Computed values

We ran rev-vdW-DF2 on MoH* + * → Mo* + H* on Mo(111), with * a surface site and found that its Mo-H separation at the saddle point for the dissociating bond is 3.06 Å, its TS imaginary mode frequency with a frozen slab (absolute value) is 155 cm⁻¹, its net QTAIM charge on the adsorbate in the transition state is -0.53 e and its zero-point energy correction to the forward activation energy is -0.05 eV.

When aqueous-phase Si–H hydrolysis of SiF3-H by H2O (microsolvated by 3 additional waters, in pure water, associative channel) is calculated with PBE0-D3(BJ)/SMD//B3LYP-D4 (remark: this method missed its lab check; in ωB97M-V/SMD it lies below a neighboring minimum, so is no barrier from that side), the relative Gibbs energy of TS2 (hydrogen transfer, 25 °C, separated reactants as zero) is 1.4 kJ mol⁻¹.

We ran HSE06-D3//r2SCAN+rVV10 on SiHMe3 adsorbed on bare bixbyite In2O3(111) (non-dissociative adsorption, θ = 0.56 nm⁻²) (remark: not checked against measurements; at best metastable, as a reacted form is lower in r2SCAN+rVV10) and found that its E_ads (negative for stable adsorption) is -0.93 eV.

We ran DFT-r2SCAN on a Zn atom (bonded to 4 O; 3.69 Å from the defect) at an O vacancy (charge +2; the missing O was bonded to 1 Ga and 3 Zn; nearest metals Zn at 2.1 Å, Zn at 2.2 Å, Zn at 2.3 Å, Ga at 2.4 Å and Zn at 3.5 Å) in a-Ga-Zn-O (cation ratio Ga:Zn = 1:5) (remark: not checked against measurements; a learned potential made the glass; includes a lasting rearrangement of the glass; without the cell's charged background, about 0.2 eV higher per unit of positive charge; with the core hole its sign may differ) and found that its Zn 1s binding energy shift in the initial-state approximation, relative to the Zn mean in the pristine film is 0.53 eV and its initial-state zinc 1s core-electron binding energy minus that of the same atom without the defect is -0.27 eV.

When the gas-phase dissociative electron attachment e⁻ + GeClBr3 → GeBr3⁻ + Cl is calculated with ωB97M-V//ωB97X-D3(BJ) (remark: not checked against measurements), the Eth (thermochemical, 0 K) is -0.23 eV.

We ran r2SCAN+rVV10//rev-vdW-DF2 on the reaction NiI* → Ni* + I* on Ni-terminated δ-Ni2Si(100) (axes b < a < c) (remark: this method puts whole depositions too far uphill) and found that its reaction energy with each species adsorbed separately is 0.28 eV.

We ran transition-state theory on HSE06-D3(BJ)//r2SCAN+rVV10 with a CCSD(T) cluster correction on the reaction C2H5* → H* + C2H4(g) (β-hydride elimination; the group's β H atom goes to the Si atom that bore the alkyl) at two bonded surface atoms (Si-C2H5 and C-H) on 4H-polytype SiC(11-20) otherwise covered by H (1.07 nm² simulation cell) (remark: not checked against measurements) and found that its decadic logarithm of the kinetic constant for passing over the barrier, k in s⁻¹, at 1100 °C is -3.6, its decadic logarithm of the kinetic constant for passing over the barrier, k in s⁻¹, at 1350 °C is -0.9 and its decadic logarithm of the kinetic constant for passing over the barrier, k in s⁻¹, at 1600 °C is 1.1.

We ran optB88-vdW//rev-vdW-DF2 on CF3C(O)2CHC(CF3)O* dissociation into CHC(CF3)O* and CF3C(O)O* on Rh(211) (remark: not checked against measurements) and found that its reaction energy with each species adsorbed separately is -1.04 eV.

We ran DFT-r2SCAN on an O atom (of a hydroxyl; neighbours Ga at 1.98 Å (which has 5 O), In at 2.14 Å (6 O); H at 0.988 Å; 0.99 Å from the defect) at interstitial H (charge -1; as a hydroxyl; nearest metals Ga at 2.5 Å, In at 2.6 Å, Zn at 2.8 Å, Zn at 2.9 Å and In at 3.1 Å) in amorphous InGaZnO4 (remark: not checked against measurements; a learned potential made the glass; it may ionize in a larger cell; metals trap two of the electrons, and in HSE06 such forms are almost never as stable as charge +1; without the cell's charged background, about 0.2 eV higher per unit of positive charge; with the core hole its sign may differ) and found that its O 1s binding energy shift in the initial-state approximation, relative to the O mean in the pristine film is 0.26 eV and its initial-state oxygen 1s core-electron binding energy minus that of the same atom without the defect is 0.08 eV.

We ran PBEsol on HSE06 geometries on an O dangling bond (backed by one Si) (charge -1; 2.6 Å into the amorphous SiO2 from the interface; nearest its centre are O at 0.0 Å, Si at 1.6 Å and Si at 1.8 Å) in a stack of SiO2 on Si(001) (model 2) (remark: atoms' shifts narrowly missed their lab check; one small model of the interface) and found that its change in O 1s binding energy on introducing the defect (initial-state model, single-atom value, 2nd highest among 3 kinds of site 3.7 Å from the defect centre) is -0.52 eV, its initial-state ΔBE(O 1s) due to the defect (single atom, highest ΔBE of 3 site types 3.7 Å from defect center) is -0.36 eV, its defect-induced Si 2p BE shift in the initial-state approximation (one atom, 3.7 Å from the defect center) is -0.53 eV, its defect-induced initial-state Si 2p binding-energy shift for one atom 4.0 Å from the defect center (lower-valued of 2 site types at that distance) is -0.74 eV and its defect-induced Si 2p XPS binding energy shift in the initial-state approximation for the one atom of the higher-valued of 2 types located 4.0 Å from the center of the defect is -0.52 eV.

We ran B2GP-PLYP-D3(BJ)//ωB97X-D3(BJ) on the gas-phase dissociative electron attachment e⁻ + CoCl2(NH3) → CoCl2⁻ + NH3 (remark: not checked against measurements; spin-contaminated) and found that its Eth (thermochemical, 0 K) is -1.60 eV.

We ran DFT-r2SCAN on Va_{Al}-mediated Ge_{Al} diffusion in AlN (path: the lowest for long-range travel within one plane, charge -2) (remark: not checked against measurements) and found that its Em is 2.46 eV.

We ran PBEsol ΔSCF on r2SCAN geometries on Ge_{Ga}-N_{i} in GaN (charge 0, atom: N with 1 N at 1.43 Å and 2 Ga at 1.84 Å, part of the defect) (remark: such values missed their lab check) and found that its N 1s core-level shift relative to the perfect crystal is -0.44 eV.

When a Cl_{F} center in fluorite CaF2 is calculated with G₀W₀@r2SCAN + r2SCAN relaxation energies (remark: the carriers may be the host's own; a charge may not be stable; the host's gap may be too narrow; not converged with the cell's size; not checked against measurements), the (2+/1+) defect level above the top of the valence band is 2.77 eV and the (1+/0) defect level above the top of the valence band is 2.10 eV.

We ran DFT-PBEsol on a Cl_{P} center in zinc-blende BP (in the q = +2 charge state) (remark: from a small supercell, whose images affect the defect strongly) and found that its isotropic on-site force constant of Cl is 6.0 eV/Å².

When gaseous SnMe3(OPh) (name: trimethyl(phenoxo)tin) is calculated with ωB97X-D3(BJ), the distance from central Sn to ligand C is 2.125 Å, the interatomic distance d(Sn-O) is 2.000 Å, the smallest angle between two Sn–C bonds at the same Sn atom is 114 degrees, the widest C–Sn–C angle is 115 degrees, the min ∠C-Sn-O is 100 degrees and the largest ∠C–Sn–O is 107 degrees.

When Mo3Al (Pm-3n, No. 223) (Al excess of 0.2 at.%) is calculated with RPBE + dilute-defect thermodynamics (remark: the same calculation in r2SCAN missed its lab check on diffusion in compounds; a lower path may exist), the effective Ea of diffusion by the divacancy mechanism at 300 °C, sum of formation and migration energies is 7.99 eV.

When one Ar atom in porous organosilicate glass (SiCOH) with a CH3:Si ratio of 2:3 (Si27C18O45H54 model) (at the minimum-energy site of one simulation cell, centre 2.83 Å from the closest atom of the guest-free glass, closest contact Ar···H = 2.98 Å) is calculated with r2SCAN on r2SCAN+rVV10 geometries (remark: not checked against measurements; the glass is a bond-switching model), the insertion energy (from the gas phase, negative when bound) is -0.05 eV.

We ran r2SCAN+rVV10 on rescaled rev-vdW-DF2 geometries on one arsenic atom incorporated on the nickel sublattice of NiAl at 0.2 Å below the Al/Ni-terminated (110) face (As does not stay on-site when relaxed) (remark: the same calculation in rev-vdW-DF2 missed its lab check on pure metals) and found that its E_sub (As from AsH3(g) − 3/2 H2(g), Ni to FM bulk Ni) is -0.49 eV and its ΔE_seg (this site minus the equivalent site at 4.2 Å depth) is -2.74 eV.

We ran r2SCAN+rVV10//rev-vdW-DF2 on CH2C(O)CHCO_ads on ruthenium (0001) (remark: the same calculation in rev-vdW-DF2 missed its lab check) and found that its formation energy (gas-phase references: CH4, H2O, H2) is 3.94 eV.

When the aqueous cleavage of the Ge-Ge bond of GeH2F-GeH3 (a cluster model of germanium) by HF2⁻ (3 further explicit waters, etchant at 1 mol/L, associative path) is calculated with LC-ωPBE-D3(BJ)/SMD//B3LYP-D4 (remark: this method missed its lab check), the complexation free energy at 25 °C (reactant complex minus separated reactants) is 30.8 kJ mol⁻¹, the Gibbs free energy at 25 °C of adduct intermediate Int1 referenced to the infinitely separated reactants is 31.3 kJ mol⁻¹, the Gibbs energy of the second transition state relative to the separated reactants (Ge-F forms, Ge-Ge breaks and H transfer, 25 °C) is 151.2 kJ/mol, the ΔG(IM2) relative to isolated reactants (bond cleaved, new group on central atom, T = 25 °C) is 138.8 kJ mol⁻¹, the Gibbs free energy of TS3 (H transfer) relative to the separated reactants at 25 °C is 135.7 kJ mol⁻¹ and the Gibbs free energy of the product complex relative to the separated reactants at 25 °C is 6.3 kJ mol⁻¹.

When a two-atom system of uncharged F and W in free space (lowest electronic state found, head-on collision, vs. center-of-mass energy) is calculated with scalar-relativistic Hartree-Fock (remark: not checked against measurements; lacks spin-orbit coupling, which matters here), the minimum interatomic separation R_min in a collision at 1 eV is 1.502 Å, the minimum interatomic separation R_min in a collision at 3 eV is 1.446 Å, the minimum interatomic separation R_min in a collision at 10 eV is 1.316 Å, the minimum interatomic separation R_min in a collision at 30 eV is 1.130 Å and the minimum interatomic separation R_min in a collision at 100 eV is 0.898 Å.

We ran ωB97M-V/C-PCM//B3LYP-D4 on the aqueous cleavage of the Hf-O bond of Hf(OH)3-OHf(OH)3 (a cluster model of HfO2) by water (helped by NH3) (3 further explicit waters, etchant at 1 mol/L, hydrolysis) (remark: this method missed its lab check; the change with temperature is unreliable; the metal has fewer neighbors than in many solids, so may react far more easily than its film; the metal may hold too few waters; ωB97M-V's barriers on metals are below measured ones; forms with a further bridge, which can be much lower, were left out) and found that its common logarithm of the transition-state theory (TST) rate per bond per second in 1 molar etchant at 80 °C is 2.5.

When Y3ReB7 (Cmcm, No. 63) (r2SCAN-optimized geometry with lattice parameters a < c < b) is calculated with r2SCAN with spin–orbit coupling, the average carrier speed at the Fermi level is 2.35 ×10⁵ m/s.

We ran RPBE + Boltzmann transport on B2 PdAl (Pm-3m, No. 221) (remark: the same calculation in r2SCAN missed its lab check) and found that its phonon-limited electrical resistivity at 295 K is 8.36 μΩ cm, its phonon-limited electrical resistivity at 373 K is 10.7 μΩ cm and its phonon-limited electrical resistivity at 673 K is 19.6 μΩ cm.

When the reaction Si-Si + H2O → Si-OH + H-Si of one molecule with one Si-Si bond in a-SiOₓ (x = 1.5, Si44O66 model) (minimum over the sampled bonds of this type) is calculated with rev-vdW-DF2 on r2SCAN+rVV10 geometries (remark: barely checked against measurements; the glass is a bond-switching model; probably about 0.2 eV too low, to judge by coupled cluster on molecules), the TS energy (relative to the isolated molecule and bare glass) is 1.02 eV.

When the gas-phase dissociative electron attachment e⁻ + MgEt(OH) → MgEt + OH⁻ is calculated with ωB97M-V//ωB97X-D3(BJ) (remark: not checked against measurements), the Eth (thermochemical, 0 K) is 3.03 eV.

When the gas-phase ion-pair formation e⁻ + SiCl2(NMe2) → SiCl2⁻ + NMe2⁺ + e⁻ is calculated with B2GP-PLYP-D3(BJ)//ωB97X-D3(BJ) (remark: not checked against measurements; a ground state's spin is unsure; the ion is taken intact, though it has a lower isomer), the Eth (thermochemical, 0 K) is 9.98 eV.

When gaseous AlH2(NiPr2) (name: (diisopropylamido)dihydridoaluminium) is calculated with ωB97M-V//ωB97X-D3(BJ), the vertical IP is 8.14 eV.

When the gas-phase protolysis RuCp2 + CH3OH → Ru(CH3O)Cp + CpH is calculated with ωB97X-D3(BJ), the Ru-O bond length in the first product (bond formed by the reaction) is 1.85 Å, the Ru–O Mayer bond order in the first product (new bond) is 0.80, the Hirshfeld atomic charge of ruthenium in product 1 is 0.34 e, the r(H–C) for the bond formed in the second product is 1.11 Å and the Mayer's bond order for the new hydrogen-carbon bond in the second-listed product is 0.92.

We ran DFT-HSE06 on interstitial H in a stack of amorphous HfO2 between TiN(001) electrodes with 5.2 more O per nm² (2.4 Å from the electrode's outer plane at interface 1, 8.6×10¹³ per cm²) (remark: one site in one model; not checked against measurements) and found that its defect formation energy for electrons exchanged with the electrode Fermi level, with respect to H2 molecules is -0.45 eV.

When the aqueous-phase reaction between H2O and SiH2(OH)(SiH3) forming SiH2(OH)2 and SiH4 (1 mol dm⁻³ in pure water, undissociated forms, no explicit solvent) is calculated with ωB97M-V/C-PCM//B3LYP-D4 (remark: checked against only a few measurements), the free-energy change ΔG from reactants to products at 25 °C is -123.4 kJ mol⁻¹.